DFT results

hybrid DFT (HSE06) gives the point defect Al(N) in w-AlN (charge -1, spin 1/2, about Cs symmetry, nucleus: Al with 3 N at 1.91 to 1.92 Å and 1 Al at 2.27 Å, 2.27 Å from the atom with the most spin) a quadrupole coupling constant C_Q(²⁷Al) of -2.51 MHz, an EFG asymmetry parameter η of 0.24, a Voronoi spin population of the atom of -0.001 electrons, a N_s↑ − N_s↓ in the atom's PAW sphere of -0.003 electrons, an atomic p spin population ρ_p (PAW sphere) of -0.004 electrons and an atomic d spin population ρ_d (PAW sphere) of 0.001 electrons. r²SCAN on HSE06 geometries predicts that a N(O)-N(O) pair in alpha-Al₂O₃ (charge -1, spin 1/2, about C1 symmetry, nucleus: Al with 5 O at 1.86 to 2.01 Å and 1 N at 1.87 Å, 1.87 Å from the atom with the most spin) has a quadrupole coupling constant C_Q(²⁷Al) of -7.59 MHz and a Voronoi spin population of the atom of 0.000 electrons. DD-PBE0 on HSE06 geometries gives an Al(Hf)-V(O) pair in HfZrO₄ (Pc, no. 7) (polar orthorhombic phase, Hf and Zr in alternate (001) planes, charge +2, spin 1/2, on the O site with 2 Hf and 2 Zr at a mean 2.19 Å, about C1 symmetry, nucleus: Al with 6 O at 1.91 to 1.96 Å, part of the defect, 1.94 Å from the atom with the most spin) a quadrupole coupling constant C_Q(²⁷Al) of 2.96 MHz and a Voronoi spin population of the atom of -0.009 electrons. r²SCAN on HSE06 geometries predicts that the point defect Al(Si) in HfSiO₄ (I4₁/amd, no. 141) (charge 0, spin 1/2, about Cs symmetry, nucleus: Al with 4 O at 1.70 to 1.82 Å, part of the defect, 1.82 Å from the atom with the most spin) (remark: a lower, rearranged state exists; the sign means little, as η is near 1) has a quadrupole coupling constant C_Q(²⁷Al) of 12.3 MHz. r²SCAN on HSE06 geometries predicts that an Al(Si)-V(Si) pair in c-Si (charge 0, spin 1/2, about C2h symmetry, nucleus: Al with 6 Si at 2.75 to 2.80 Å, part of the defect, 2.75 Å from the atom with the most spin) (remark: sensitive to the k-mesh) has a quadrupole coupling constant C_Q(²⁷Al) of 1.97 MHz and a Voronoi spin population of the atom of 0.000 electrons. r²SCAN on HSE06 geometries predicts that Al on Si's site next to Al on Si's site in α-quartz SiO2 (P3221) (charge -1, spin 1/2, about C1 symmetry, nucleus: Al with 4 O at 1.70 to 1.82 Å, part of the defect, 1.82 Å from the atom with the most spin) has a quadrupole coupling constant C_Q(²⁷Al) of 10.1 MHz and a Voronoi spin population of the atom of -0.008 electrons. hybrid DFT (HSE06) predicts that Al on Hf's site in HfO2 (Pca21) (charge +1, spin 1, about C1 symmetry, nucleus: Al with 6 O at 1.92 to 2.02 Å, part of the defect, 1.96 Å from the atom with the most spin) (remark: a lower, rearranged state exists; the electron may be partly the host's own) has a quadrupole coupling constant C_Q(²⁷Al) of 6.35 MHz, an EFG asymmetry parameter η of 0.48, a Voronoi spin population of the atom of -0.016 electrons, a N_s↑ − N_s↓ in the atom's PAW sphere of -0.005 electrons, an atomic p spin population ρ_p (PAW sphere) of -0.007 electrons and an atomic d spin population ρ_d (PAW sphere) of -0.003 electrons. hybrid DFT (HSE06) gives the point defect Al(C) in diamond (C) (charge +1, spin 1, about C3v symmetry, nucleus: Al with 4 C at 1.76 to 1.81 Å, part of the defect, 1.81 Å from the atom with the most spin) (remark: probably depends on the cell's size) a quadrupole coupling constant C_Q(²⁷Al) of -19.4 MHz, an EFG asymmetry parameter η of 0.00, a Voronoi spin population of the atom of 0.113 electrons, a N_s↑ − N_s↓ in the atom's PAW sphere of -0.007 electrons, an atomic p spin population ρ_p (PAW sphere) of 0.108 electrons and an atomic d spin population ρ_d (PAW sphere) of 0.046 electrons.